First-principles data

| Compound | Case | Theory | Remark | Core-level C 1s binding-energy shift (relative to C bonded to 3 H and C in gaseous BuNH2) [eV] |
|---|---|---|---|---|
| α-cristobalite SiO2(101) surface with 2.4 OSi(CH3)3 and 2.4 OH groups per nm² | C atom (in a molecule with no bond to the surface; bonded to 3 H and C) of intact adsorbed BuNH2, surface coverage 0.61 nm⁻² | PBEsol ΔSCF on r2SCAN+rVV10 geometries | not checked against measurements; one of several forms of this termination | -0.53 |